DFT results

r2SCAN with semicore states gives an O atom (bonded to 1 In, 2 Ga and 1 Zn at 1.88 to 2.25 Å) in amorphous oxide with a metal composition of In:Ga:Zn = 3:2:1 (non-defective cell, melt-quench realization 5) (remark: such values missed their lab check; a learned potential made the glass) an oxygen-17 quadrupolar coupling C_Q of 3.72 MHz.
DFT (r2SCAN) gives an O atom (bonded to 2 In and 2 Zn; 2.61 Å from the defect) at an O vacancy holding two H (charge 0; as two H on metals; the missing O was bonded to 3 In and 1 Zn; nearest metals In at 2.0 Å, In at 2.1 Å, Zn at 2.5 Å, In at 2.6 Å and Zn at 3.2 Å) in amorphous oxide with a metal composition of In:Ga:Zn = 2:1:3 (remark: such values missed their lab check; a learned potential made the glass; the sign means little, as η is near 1) an oxygen-17 quadrupolar coupling C_Q of 2.99 MHz and an electric field gradient asymmetry parameter of 0.91.
HSE06 on r2SCAN geometries predicts that an O atom (neighbours Ga at 1.86 Å (which has 4 O), Zn at 1.93 Å (4 O), Ga at 1.96 Å (5 O); 3.63 Å from the defect) at an O vacancy holding one H (charge -1; as H on metal; the missing O was bonded to 2 Ga and 1 Zn; nearest metals Ga at 1.2 Å, Ga at 1.7 Å, Zn at 2.7 Å, Ga at 3.5 Å and Zn at 3.6 Å) in amorphous Ga-Zn-O with Ga:Zn = 1:1 (remark: such values missed their lab check; a learned potential made the glass; metals trap two of the electrons) has an oxygen-17 quadrupolar coupling C_Q of 6.03 MHz and an electric field gradient asymmetry parameter of 0.35.
HSE06 on r2SCAN geometries predicts that an O atom (bonded to 4 In; 2.91 Å from the defect) at an O vacancy holding one H (charge +1; as H on metal; the missing O was bonded to 3 In and 1 Ga; nearest metals In at 2.0 Å, In at 2.4 Å, Ga at 2.5 Å, In at 2.6 Å and In at 2.8 Å) in amorphous In-Ga oxide (In:Ga = 3:1) (remark: such values missed their lab check; a learned potential made the glass; includes a lasting rearrangement of the glass) has an oxygen-17 quadrupolar coupling C_Q of 3.04 MHz.